DFT results

* RuBaO<sub>4</sub> [I4<sub>1</sub>/a]: GGA-PBEsol (remark: not the ground state) magnetization M 0.3 Bohr magnetons per atom
* Sr2IrO4 [P4/mmm]: HSE magnetization M 0.0 Bohr magnetons per atom; vs experiment: Sr2IrO4 (I41/acd): saturation moment per atom = 0.02 μB (weak ferromagnetic net moment from canted spins)